First-principles data

half-Heusler MgAuSn(111) slab (space group No. 216) | RPBE | DFT-RPBE adsorption energy E_ads of H 0.079 eV | ΔE_ads(CO) at the RPBE level -0.33 eV | RPBE ΔΔE_ads (H − CO) 0.41 eV
tetragonal Li1 Ni1 O4 Sb1 (space group No. 91) | r²SCAN+U | heat of formation -1.75 eV per atom
rhombohedral aluminum arsenite (AlAsO₃) (space group No. 148) | G0W0@r²SCAN (with r²SCAN's spin-orbit coupling added) | minimum vertical band gap from one-shot GW with spin-orbit coupling 7.27 eV | lowest direct bandgap relative to the fundamental bandgap (one-shot GW with spin-orbit interaction) 0.59 eV
rhombohedral Al5 Dy2 Fe12 (space group No. 160) | r2SCAN meta-GGA | modulus of rigidity 63 GPa | modulus of elasticity 158 GPa
murdochite-type Mg₆MnO₈ | HSE06 hybrid DFT | net magnetic moment μ 0.00 μ_B/atom
orthorhombic Bi1 Ga1 Se3 (space group No. 40) | r²SCAN+rVV10 | average volume per atom 29.0 Å³ per atom
rhombohedral Al5 La2 O24 Sr6 Ta3(101̄1) slab (space group No. 166) | HSE06, as a correction to r²SCAN (remark: from the mean of two faces 1.7 eV apart) | HSE06 ionisation potential (IP) for the lowest-energy facet 5.62 eV | EA (HSE06) 0.53 eV
mariinskite (beryllium chromite) | r2SCAN meta-GGA | largest atom-resolved magnetic moment 2.44 μ_B | volume magnetization μ0M 0.00 T | energy gain of the FM state over the most stable alternative spin configuration -24 meV per magnetic atom [measured: ordered moment = 2.75 μB (for Cr, 4.2 K, Cr II site)]
tetragonal Bi2 Ca1 Zn1(201) slab (space group No. 129) | r2SCAN meta-GGA (remark: perhaps lowered by a distortion) | γ_surf 0.42 J/m²
La2Ni2In (space group P4/mbm) | r2SCAN meta-GGA | heat of formation -0.44 eV per atom
orthorhombic Er1 Ir1 Si1 (space group No. 62) | r2SCAN meta-GGA | mass per unit volume 12.30 g/cm^3 | energy above the convex hull of competing phases -39 meV/atom | DOS at EF 0.31 per eV per atom
orthorhombic Cd2 Cl5 Rb1 (space group No. 63) | HSE06 hybrid DFT | theoretical band-gap energy 4.90 eV
monoclinic B16 Se15 Te1 (space group No. 8) | r²SCAN+D4 | compression modulus 47 GPa
monoclinic K1 Li1 Te2 (space group No. 5) | r²SCAN+rVV10 | theoretical band-gap energy 0.71 eV
orthorhombic Al1 Ge1 Mo1 (space group No. 43), slab: large | r2SCAN meta-GGA (remark: +0.54 eV and +0.44 eV on other faces) | r2SCAN adsorption energy of N relative to that of O 0.133 eV
Bi7Ga16CrS32 (space group I4) | r2SCAN meta-GGA | mass per unit volume 4.43 g/cm^3 | cohesive energy 3.57 eV per atom